First-principles data

Within LC-ωPBE-D3(BJ)/SMD//B3LYP-D4, Si–N bond scission by aqueous HF/H3PO4 in the SiN_x model cluster Si(OH)F2-NHSiH3 (explicit solvation by 3 extra waters, 1 molar etchant in preassociated form, associative channel) (remark: this method missed its lab check; the change with temperature is unreliable; ωB97M-V's Si-N barriers are far below those from measured etch rates) is found to have a log10 of the Eyring rate per bond in s⁻¹ (80 °C, 1 mol/L of preassociated etchant) of 5.6 and a log10 of the Eyring rate per bond in s⁻¹ (160 °C, 1 mol/L of preassociated etchant) of 5.1.